DFT results

## diffusion of the Ru self-interstitial along the coincidence interface of RuAl(110) with Ta-terminated WC-type TaN(0001), commensurate 6:10 interface supercell, rotated 24.7°, TaN strained 1.6%/-0.5%
DFT-r2SCAN results
remark: this method missed its lab check; an idealized interface
segregation energy from the same defect in bulk RuAl (negative if bound): -1.31 eV

## a-Si3N4 with 4.3 NH2/nm² and 4.3 NH/nm², reaction RuO4 → RuO4* (in which the surface's Si-N bond parts) at a full inhibitor layer of HCOOH (bound by HCOOH + NH2* → CHO2* + NH3; 4.3 per nm²), 1.16 nm² supercell
r2SCAN+rVV10 results
remark: not checked against measurements; from a constrained structure, not a true saddle; its edge-sharing tetrahedra may be unusually reactive; one patch of a glass that a learned potential made; other bonds change too; the slab has a lower form
transition-state energy (relative to the separated reactants): 2.95 eV
activation barrier (from the adsorbed state): 3.48 eV
shift of the transition-state energy by the inhibitor (inhibited less uninhibited surface, each at its best site): 2.55 eV

## the gas-phase dissociation SeF6⁻ → SeF5⁻ + F
ωB97M-V//ωB97X-D3(BJ) results
remark: not checked against measurements; unsure, as CCSD(T) disagrees
dissociation energy at 0 K: 1.78 eV

## methylated amorphous SiO2 (a model of SiOCH), with 2.8 Si-CH3 and 1.4 OH per nm², carrying the product of O-H* + Ru(dmbd)(CO)3 → O-Ru(CO)3(dmbd·H)*, reaction Ru(CO)3(dmbd·H)* + H2 → Ru(CO)2(dmbd·H)(H2)* + CO, 1.45 nm² cell
rev-vdW-DF2//r2SCAN+rVV10 results
remark: not checked against measurements; one patch of a glass that a learned potential made; the slab may have a lower form
reaction energy (from the separated reactants to the adsorbed products): 0.90 eV
reaction energy (from the separated reactants to the separated products): 1.06 eV
desorption energy of the gaseous product: 0.16 eV

## gas-phase dissociative ionization e⁻ + SiMe3F → SiMe2F⁺ + CH3 + 2 e⁻
r2SCAN-D4//ωB97X-D3(BJ) results
remark: not checked against measurements
thermochemical threshold energy at 0 K: 10.58 eV

## gaseous SiF2(OSiMe3), name: difluoro(trimethylsiloxo)silicon
ωB97X-D3(BJ) results
Hirshfeld charge on the central Si atom: 0.50 e
Hirshfeld charge on each F atom: -0.20 e
Hirshfeld charge on the trimethylsiloxo ligand: -0.10 e
Hirshfeld spin population on the central Si atom: 0.76
Hirshfeld spin population on each F atom: 0.07
Hirshfeld spin population on the trimethylsiloxo ligand: 0.10

## surface reaction SiOH_ads → OH_ads + Si_ads on single-crystal Mo(321)
RPBE//rev-vdW-DF2 results
activation barrier from the adsorbed reactant: 0.20 eV

## H-covered Si(001)-2×1, with its top two layers of Ge, reaction H* + H* → H2(g) (recombinative desorption) with one atom from each of two neighbouring top atoms that aren't dimerised (GeH-H and GeH-H), 2.36 nm² cell
transition-state theory on RPBE//r2SCAN+rVV10 results
remark: r2SCAN+rVV10 missed its lab check on barriers; a lower path may exist
log10 of the rate constant of crossing the barrier in s⁻¹ (400 °C): 0.9
log10 of the rate constant of crossing the barrier in s⁻¹ (600 °C): 4.0
log10 of the rate constant of crossing the barrier in s⁻¹ (800 °C): 6.0
log10 of the rate constant of crossing the barrier in s⁻¹ (1000 °C): 7.3

## (SH + H)/Ge(100)-(2×1) (one pair per dimer, all SH on one side of the row), adsorbed product of the step S-H* + SiMe3(NMe2) → S-SiMe3* + HNMe2, adsorbed at an areal density of 0.78/nm²
r2SCAN on r2SCAN+rVV10 geometries results
remark: the product may have lower forms
shift of the vacuum level by the adsorbate (relative to the adsorbate-free surface): -0.46 eV

## InGaZnO4 (R3m) with Ca on 25% of the Zn sites (3.1×10²¹ cm⁻³), crystal with Ga and Zn in separate layers, periodic array of neutral dopants, at the undoped r2SCAN lattice, no spin-orbit coupling
HSE06 on r2SCAN geometries results
remark: this method missed its lab check
theoretical change in the band gap on doping (between the host-like band edges): 0.380 eV

## amorphous InGaZnO4 (cooled at 3 K/ps), O atom (bonded to 2 In, 1 Ga and 1 Zn; to 2 In and 1 Ga without the defect; 2.52 Å from the defect) at interstitial H (charge -1; as a hydroxyl; nearest metals Zn at 2.5 Å, Ga at 2.7 Å, Ga at 2.8 Å, Zn at 2.8 Å and In at 2.9 Å)
LAK on r2SCAN geometries results
remark: such values missed their lab check; a learned potential made the glass; metals trap two of the electrons, and in HSE06 such forms are almost never as stable as charge +1
quadrupole coupling C_Q of ¹⁷O: 2.46 MHz

## the Ta vacancy on Si/Ta-terminated CuAl2-type Ta2Si(110), ideal cut, lowest-energy termination
DFT-r2SCAN results
remark: this method missed its lab check on pure metals' adatoms; a lower path may exist; this ideal face wouldn't be stable in equilibrium
migration barrier (across [001]): 5.15 eV